Calculated properties

Formula  Symmetry  Method  Calculated band-gap energy [eV]  experiment
rhombohedral lutetium oxide  R$\bar{3}$c  HSE06@PBE  6.24  Lu2O3 (cubic, Ia-3): band gap 5.8 eV